Calculated properties

| Compound | Space group | Case | Method | Remark | Work function [eV] |
|---|---|---|---|---|---|
| TiMn₂S₄(110) slab | C2/m | 9.4 Å film | DFT-PBEsol | - | 5.05 |
| AlTiN(100) slab | I4̄m2 | 6.2 Å film | HSEsol | - | 3.54 |
| Cd₂Th(101̄1) slab | P6/mmm | 10.6 Å film | DFT-PBEsol | - | 3.77 |
| SnCu₂P₂(112̄0) slab | P3̄m1 | 3.8 Å film | DFT-HSE06 | - | 4.41 |
| La2Ir2Pt2P3 | I-4m2 | (100) surface, 6.1 Å film | DFT-r2SCAN | - | 3.99 |
| Al₈Mo₂W(100) slab | C2/m | 4.5 Å film | r²SCAN+SOC | - | 4.06 |
| ZnCo₂Si(110) slab | P4/mmm | 7.6 Å film | DFT-PBEsol | - | 4.88 |
| TiNi2Si6 | P-3m1 | (10-10) surface, 12.8 Å film | DFT-HSE06 | - | 4.91 |
| InCu3Au4Sn4 | C2/m | (100) surface, 19.9 Å film | DFT-PBEsol | - | 4.49 |
| CsRbO2Cl | Cm | (010) surface, 7.3 Å film | DFT-r2SCAN | doubtful: the cells may differ in a second way, such as a distortion that only some of them made, so their differences needn't come from the stated change | 3.92 |
| TaSi₂C₃(112̄0) slab | P3m1 | 5.6 Å film | DFT-r2SCAN | - | 4.40 |
| AlZn₃(110) slab | P4/mmm | 11.8 Å film | DFT-PBEsol | - | 4.53 |
| AgCa₂(110) slab | Pnma | 7.1 Å film | DFT-PBEsol | - | 3.03 |
| AuPdPt₂Mg₄(101̄0) slab | R3̄m | 3.9 Å film | r²SCAN+SOC | - | 3.84 |
| HfNbCSn(112̄0) slab | P3̄m1 | 4.9 Å film | SG4 | - | 3.45 |
| MoTaS₂Se₂ | P2/m | isolated sheet, 2 layers | rev-vdW-DF2 | - | 5.65 |
| SnTi₃ | - | film, in (110) orientation,, about 10 Å thick | DFT-PBEsol | - | 4.59 |
| NbZrTe₄ | C2/m | isolated sheet, 1 layer | HSE06+D3(BJ) | - | 4.70 |
| Al₃Ni₂CoZr₃(101̄0) slab | P6̄2m | 5.9 Å film | DFT-r2SCAN | - | 3.53 |
| PdRhLaP₂ | - | film, in (100) orientation,, about 8 Å thick (on the ordered crystal's own axes) | DFT-r2SCAN | - | 4.04 |
| ordered Sr₀.₅Ca₀.₅Ag | - | film, in (110) orientation,, about 11 Å thick, with Mg for the outermost Ca | DFT-HSE06 | - | 2.72 |
| Mg₄Ca₃(001) slab | I4/mmm | 14.7 Å film | DFT-PBEsol | - | 2.89 |
| Ti₃Nb₂C₅(100) slab | C2/m | 4.4 Å film | r²SCAN+SOC | - | 4.11 |
| CuAuPtTi(100) slab | I4̄m2 | 5.8 Å film | r²SCAN+SOC | - | 4.92 |